Relaxed structures from a DFT study of Mn on Ta's site at the ⟨100⟩ edge dislocation in Ta (Im-3m)

They can include metastable forms and reference structures, such as a clean host or a free molecule. Learned potentials proposed many of the starting structures, and made any amorphous part.

The defect in the perfect supercell (MnTa251), relaxed in PBEsol with the first 42 atoms held:
252
Lattice="22.9729 0 0 11.4865 20.8855 0 0 0 9.2825" pbc="T T T"
Ta 11.487 2.321 0
Ta 11.487 6.962 0
Ta 9.846 9.283 0
Ta 13.127 9.283 0
Ta 21.332 11.603 0
Ta 24.614 11.603 0
Ta 22.973 13.924 0
Ta 22.973 18.565 0
Ta 11.487 0 2.321
Ta 11.487 4.641 2.321
Ta 9.846 6.962 2.321
Ta 13.127 6.962 2.321
Ta 8.205 9.283 2.321
Ta 11.487 9.283 2.321
Ta 14.768 9.283 2.321
Ta 19.691 11.603 2.321
Ta 22.973 11.603 2.321
Ta 26.255 11.603 2.321
Ta 21.332 13.924 2.321
Ta 24.614 13.924 2.321
Ta 22.973 16.244 2.321
Ta 11.487 2.321 4.641
Ta 11.487 6.962 4.641
Ta 9.846 9.283 4.641
Ta 13.127 9.283 4.641
Ta 21.332 11.603 4.641
Ta 24.614 11.603 4.641
Ta 22.973 13.924 4.641
Ta 22.973 18.565 4.641
Ta 11.487 0 6.962
Ta 11.487 4.641 6.962
Ta 9.846 6.962 6.962
Ta 13.127 6.962 6.962
Ta 8.205 9.283 6.962
Ta 11.487 9.283 6.962
Ta 14.768 9.283 6.962
Ta 19.691 11.603 6.962
Ta 22.973 11.603 6.962
Ta 26.255 11.603 6.962
Ta 21.332 13.924 6.962
Ta 24.614 13.924 6.962
Ta 22.973 16.244 6.962
Mn 0.001 0.001 0
Ta 3.297 -0.001 0.001
Ta 6.563 0 0.001
Ta 9.844 0 0.001
Ta 13.13 0 0
Ta 16.41 0 -0.001
Ta 19.676 0.001 0
Ta 1.579 2.233 0
Ta 21.392 2.234 0
Ta 4.91 2.315 0.001
Ta 8.206 2.32 0.001
Ta 14.769 2.32 -0.001
Ta 18.063 2.317 0
Ta 3.265 4.616 0.001
Ta 6.557 4.636 0
Ta 9.844 4.641 0.001
Ta 13.13 4.64 0
Ta 16.416 4.636 0
Ta 19.707 4.618 0
Ta 22.972 4.62 -0.001
Ta 4.918 6.955 0
Ta 8.204 6.96 0
Ta 14.77 6.96 0
Ta 18.055 6.956 0.001
Ta 21.332 6.954 -0.001
Ta 24.613 6.952 0
Ta 6.563 9.281 0
Ta 16.41 9.281 0
Ta 19.691 9.28 0
Ta 22.973 9.279 -0.001
Ta 26.255 9.28 0
Ta 8.205 11.606 0.001
Ta 11.487 11.607 0.001
Ta 14.768 11.606 0
Ta 18.049 11.605 0
Ta 27.897 11.605 0
Ta 9.847 13.934 0.001
Ta 13.127 13.933 0.001
Ta 16.405 13.931 0
Ta 19.689 13.926 0
Ta 26.256 13.925 0
Ta 29.542 13.931 0.001
Ta 21.33 16.246 0
Ta 24.616 16.245 0
Ta 27.903 16.25 0
Ta 11.487 16.266 0.002
Ta 14.752 16.268 0.001
Ta 18.044 16.25 0
Ta 31.194 16.27 0
Ta 16.397 18.569 0.001
Ta 19.691 18.566 0.001
Ta 26.254 18.566 -0.001
Ta 29.549 18.57 -0.001
Ta 13.068 18.652 0.001
Ta 32.881 18.653 0.001
Ta 1.582 0.002 2.246
Ta 21.389 0 2.248
Ta 4.908 0.001 2.324
Ta 8.206 0.001 2.322
Ta 14.768 -0.001 2.322
Ta 18.066 0 2.322
Ta 3.264 2.309 2.315
Ta 6.554 2.316 2.32
Ta 9.844 2.322 2.322
Ta 13.13 2.321 2.322
Ta 16.419 2.315 2.319
Ta 19.708 2.308 2.314
Ta 22.971 2.33 2.337
Ta 4.913 4.634 2.318
Ta 8.199 4.639 2.322
Ta 14.775 4.639 2.321
Ta 18.06 4.634 2.319
Ta 21.334 4.633 2.313
Ta 24.61 4.633 2.312
Ta 6.56 6.959 2.32
Ta 16.413 6.958 2.321
Ta 19.693 6.956 2.32
Ta 22.972 6.953 2.321
Ta 26.253 6.957 2.32
Ta 18.05 9.281 2.321
Ta 21.332 9.279 2.319
Ta 24.614 9.279 2.318
Ta 27.896 9.281 2.32
Ta 6.564 11.605 2.321
Ta 9.846 11.607 2.319
Ta 13.128 11.607 2.32
Ta 16.409 11.605 2.321
Ta 8.207 13.93 2.321
Ta 11.486 13.933 2.322
Ta 14.766 13.93 2.32
Ta 18.047 13.927 2.32
Ta 27.899 13.927 2.32
Ta 19.685 16.246 2.321
Ta 26.261 16.248 2.321
Ta 9.848 16.252 2.313
Ta 13.126 16.253 2.314
Ta 16.4 16.252 2.318
Ta 29.546 16.252 2.318
Ta 11.488 18.556 2.339
Ta 14.751 18.577 2.315
Ta 18.041 18.57 2.32
Ta 21.33 18.564 2.322
Ta 24.616 18.564 2.322
Ta 27.906 18.57 2.318
Ta 31.195 18.577 2.315
Ta 0 0 4.642
Ta 3.25 0.003 4.64
Ta 6.554 0.001 4.642
Ta 9.845 0 4.642
Ta 13.129 0 4.641
Ta 16.419 -0.001 4.641
Ta 1.635 2.309 4.641
Ta 4.909 2.312 4.642
Ta 8.197 2.319 4.641
Ta 14.777 2.318 4.641
Ta 18.064 2.31 4.641
Ta 21.335 2.308 4.641
Ta 3.271 4.633 4.641
Ta 6.555 4.636 4.641
Ta 9.844 4.64 4.641
Ta 13.13 4.64 4.641
Ta 16.418 4.636 4.641
Ta 19.701 4.632 4.641
Ta 22.971 4.644 4.64
Ta 4.92 6.957 4.641
Ta 8.201 6.959 4.641
Ta 14.772 6.959 4.641
Ta 18.054 6.957 4.642
Ta 21.331 6.966 4.641
Ta 24.615 6.965 4.641
Ta 6.563 9.282 4.641
Ta 16.41 9.282 4.642
Ta 19.691 9.283 4.641
Ta 22.974 9.282 4.641
Ta 26.255 9.282 4.641
Ta 8.205 11.604 4.642
Ta 11.486 11.604 4.641
Ta 14.768 11.604 4.641
Ta 18.05 11.604 4.641
Ta 27.897 11.604 4.642
Ta 9.845 13.921 4.642
Ta 13.129 13.92 4.642
Ta 16.405 13.93 4.641
Ta 19.687 13.927 4.641
Ta 26.259 13.927 4.641
Ta 29.54 13.929 4.641
Ta 11.488 16.242 4.643
Ta 21.33 16.246 4.642
Ta 24.616 16.246 4.641
Ta 14.758 16.254 4.641
Ta 18.042 16.251 4.641
Ta 27.905 16.25 4.641
Ta 31.189 16.253 4.642
Ta 13.124 18.578 4.642
Ta 16.395 18.576 4.641
Ta 19.683 18.568 4.641
Ta 26.263 18.567 4.641
Ta 29.551 18.574 4.641
Ta 32.824 18.577 4.642
Ta 31.209 20.883 4.643
Ta 22.971 2.331 6.944
Ta 11.488 18.557 6.947
Ta 1.584 0.001 7.036
Ta 4.908 0.001 6.96
Ta 8.206 0.001 6.96
Ta 14.768 0 6.96
Ta 18.065 0 6.959
Ta 21.392 -0.001 7.037
Ta 3.265 2.309 6.968
Ta 6.554 2.315 6.964
Ta 9.844 2.321 6.961
Ta 13.13 2.322 6.96
Ta 16.419 2.316 6.963
Ta 19.709 2.309 6.968
Ta 4.913 4.634 6.965
Ta 8.199 4.638 6.962
Ta 14.775 4.639 6.961
Ta 18.059 4.634 6.964
Ta 21.333 4.633 6.969
Ta 24.611 4.634 6.97
Ta 6.561 6.958 6.963
Ta 16.413 6.959 6.963
Ta 19.693 6.956 6.963
Ta 22.973 6.953 6.961
Ta 26.252 6.956 6.962
Ta 18.051 9.281 6.962
Ta 21.332 9.279 6.963
Ta 24.614 9.279 6.963
Ta 27.896 9.281 6.962
Ta 6.564 11.605 6.963
Ta 9.846 11.607 6.964
Ta 13.127 11.607 6.964
Ta 16.409 11.605 6.962
Ta 8.207 13.929 6.963
Ta 11.487 13.934 6.962
Ta 14.767 13.93 6.963
Ta 18.047 13.928 6.962
Ta 27.9 13.927 6.963
Ta 19.685 16.247 6.962
Ta 26.261 16.247 6.961
Ta 9.849 16.253 6.971
Ta 13.125 16.253 6.97
Ta 16.399 16.253 6.964
Ta 29.547 16.252 6.965
Ta 14.752 18.578 6.969
Ta 18.041 18.571 6.964
Ta 21.33 18.564 6.961
Ta 24.615 18.564 6.96
Ta 27.906 18.57 6.963
Ta 31.195 18.578 6.968
